First-principles data

Crystal; Symmetry; Case; Theory; Result
CoBe3; Pm-3m; -; r²SCAN; net magnetic moment μ 0.00 μB per atom
alpha-lithium oxide; -; -; DD-r2SCANH; offset of the lowest direct gap above the band gap computed with DD-r²SCANH 0.53 eV
CaCuSb; P63/mmc; element: Ca; PET-MAD, harmonic (on a structure that the potential relaxed and DFT didn't); "lowest Γ-point optical phonon frequency from a machine-learned potential (negative if imaginary) 58 cm-1; highest zone-centre mode wavenumber from an ML force field neglecting LO/TO splitting 204 cm-1; lowest cell-doubling zone-boundary phonon frequency (MLIP, imaginary modes shown as negative) 45 cm-1; most negative phonon frequency (MLIP, 0 if no imaginary modes) 0 cm-1; highest phonon wavenumber calculated with a machine-learning force field 214 cm-1; average phonon frequency from a machine-learning interatomic potential 131 cm-1"
CsRbS; F-43m; -; r²SCAN; atomic volume 42.4 Å^3/atom